Calculated properties

| Compound | Space group | Method | Remark | Highest phonon wavenumber at q = 0 (without LO–TO splitting) [cm⁻¹] |
|---|---|---|---|---|
| InBN2 | P3m1 | PBE | without LO-TO splitting | 1121 |